First-principles data

grain boundary diffusion of C along the Σ5 (310)[001] symmetric tilt grain boundary in fcc Ir by DFT (r2SCAN) (remark: this method missed its lab check) → segregation energy from the Ir lattice interior, most stable bulk site as reference (negative = stable segregation) -1.92 eV